Simulation summary

LC-ωPBE-D3(BJ)/SMD//B3LYP-D4 run on attack of aqueous F⁻ that breaks the Ge–Ge bond of the SiGe cluster model Ge(SiH3)2(OH)-GeH3, with 3 extra water molecules treated explicitly, 1 mol L⁻¹ etchant, direct pathway involving no adduct (remark: this method missed its lab check; no saddle was found, so a constrained structure stands in for it) finished: free energy ΔG at 25 °C of the first activated complex, in which Ge-F forms as Ge-Ge breaks, taking the separated reactants as zero = 145.3 kJ mol⁻¹
r2SCAN+rVV10//rev-vdW-DF2 run on reaction Ru(cymene)(chd)* → Ru(cyclo[C(C(CH3)2)CHCHC(CH3)CHCH])(chd)* + H* on Ru(0001), chd: 1,3-cyclohexadiene, cymene: p-cymene (remark: the same calculation in rev-vdW-DF2 missed its lab check) finished: forward activation barrier from the adsorbed reactant = 0.25 eV, transition-state energy relative to the gas-phase reactant = -2.09 eV
LC-ωPBE-D3(BJ)/SMD//B3LYP-D4 run on the aqueous cleavage of the Si-Si bond of Si(OH)3-SiH3 (a cluster model of silicon) by HF2⁻, 6 further explicit waters, etchant at 1 mol/L, associative path (remark: this method missed its lab check; the change with temperature is unreliable) finished: base-10 logarithm of the per-bond Eyring rate in s⁻¹ at 80 °C and an etchant concentration of 1 mol L⁻¹ = -0.6
r2SCAN on r2SCAN+rVV10 geometries run on clean Si-Co-Si trilayer-terminated CoSi2(111), surface Si atom (bonded to 3 Co and Si, and to Mo of the adsorbate; 0.1 Å above the adsorbate-free surface's top heavy atom) beside intact adsorbed Mo(CO)6, adsorbed at an areal density of 0.91/nm² (remark: at best metastable, as a reacted form is lower) finished: ground-state q_Bader(Si) = 0.47 e, Bader charge on Si in the core-hole state, including the charge of the hole = -0.41 e
scalar-relativistic ωB97M-V run on Li + Mg system (two neutral atoms in free space), lowest-energy electronic solution found, vs. two non-interacting atoms (remark: not checked against measurements) finished: energy relative to the separated atoms at R = 1.2 Å = 9.073 eV, energy relative to the separated atoms at R = 1.3 Å = 7.140 eV, energy relative to the separated atoms at R = 1.4 Å = 5.693 eV, energy relative to the separated atoms at R = 1.5 Å = 4.557 eV, energy relative to the separated atoms at R = 1.6 Å = 3.643 eV, energy relative to the separated atoms at R = 1.8 Å = 2.314 eV
rev-vdW-DF2 run on substitutional Sb at the Ni site 3.8 Å below the Si-terminated NiSi2(111) surface (remark: metastable, as a structure with a displaced host atom lies lower) finished: height of Sb relative to the top atomic plane of the clean surface = -3.48 Å, distance of Sb from the ideal lattice position = 0.34 Å, d_min(Sb–Si) = 2.66 Å, Bader charge on Sb = -0.07 e, Δr_max (host atoms) = 0.76 Å
r2SCAN+rVV10 run on low-cristobalite SiO2(101) with 4.9 single silanol groups per square nanometre, reaction O-SiCl3* + H2O + H2O → O-SiCl2(OH)* + HCl + H2O (co-reactant's ligand exchange; following O-H* + SiCl4 → O-SiCl3* + HCl; the grafted Si is bonded to one O of the surface), surface supercell of 1.63 nm² finished: Si-O internuclear distance across the new bond in the optimized product structure = 1.61 Å
non-spin-polarized r2SCAN+rVV10//rev-vdW-DF2 in VASP run on *ZnCl2 → *ZnCl + *Cl over Cu(111) (remark: the same calculation in rev-vdW-DF2 missed its lab check; these minima needn't be the lowest) finished: Ea (forward, from the last local minimum before the TS) = -0.005 eV, barrier of the reverse reaction from the nearest minimum on the product side of the transition state = 0.356 eV
DFT-PBEsol run on AlN, interstitial gallium atom, ground-state configuration along the migration path (remark: a rival form or path lies close; not checked against measurements) finished: lowest principal value of the force dipole tensor at defect charge q = +1, Fermi level at the top of the valence band (positive when it dilates the crystal) = 9.1 eV, elastic dipole P_mid (intermediate eigenvalue, positive for outward expansion of the crystal), charge +1, EF = VBM = 16.6 eV, most positive principal value of the elastic dipole tensor for charge state +1, Fermi level pinned at the VBM (positive for an expansive defect) = 36.6 eV
HSE06 on r2SCAN geometries run on amorphous mixed oxide of indium, gallium and zinc in the atomic proportions 2:1:2, H on metal at an O vacancy holding one H (charge +1) (remark: such values missed their lab check, which had only other elements; a learned potential made the glass; some sites include a lasting rearrangement of the glass) finished: ²H C_Q magnitude (mean of 12 sites) = 0.060 MHz, smallest absolute ²H quadrupole coupling constant C_Q among 12 sites = 0.040 MHz, highest absolute value of C_Q(²H) across 12 sites = 0.089 MHz, 1σ variation over 12 sites in the unsigned ²H NMR quadrupolar coupling C_Q = 0.015 MHz
LC-ωPBE-D3(BJ)/SMD//B3LYP-D4 run on aqueous cleavage of the Si-O bond of Si(OH)3-OAs(OH)2 (a cluster model of arsenic-doped oxide) by acid hydrolysis with H3O⁺, 1 M etchant, 3 more waters treated explicitly, associative channel (remark: this method missed its lab check; probably too high, as the hydronium must stay beside the bond) finished: ΔGRC relative to isolated reactants (T = 25 °C) = 30.0 kJ mol⁻¹, Gibbs free energy difference ΔG at 25 °C of transition state 1 (Si-O formation accompanied by H transfer) with respect to the sum of the isolated reactants = 79.0 kJ mol⁻¹, free energy ΔG of the reaction intermediate referenced to infinitely separated reactants (adduct, 25 °C) = 78.1 kJ mol⁻¹, relative Gibbs energy of TS2 (Si-O cleavage and H transfer, 25 °C, separated reactants = 0) = 78.2 kJ mol⁻¹, ΔG(separated reactants → product complex) at 25 °C = 34.8 kJ mol⁻¹
DFT-r2SCAN run on InP (F-43m), slip by 1/6[11-2] on (111), slip between the narrowly spaced planes (glide set), 10×10²⁰ conduction electrons per cubic centimetre (remark: not checked against measurements) finished: γ_usf with in-plane atomic positions held fixed and relaxation along the plane normal = 1082 mJ/m², position of the unstable stacking fault as a fraction of the slip vector (normal relaxation only) = 0.5, ideal shear strength (atoms relaxed only normal to the slip plane) = 14.61 GPa, γ-surface energy at the full slip vector, atoms relaxed only perpendicular to the slip plane = 20.5 mJ/m²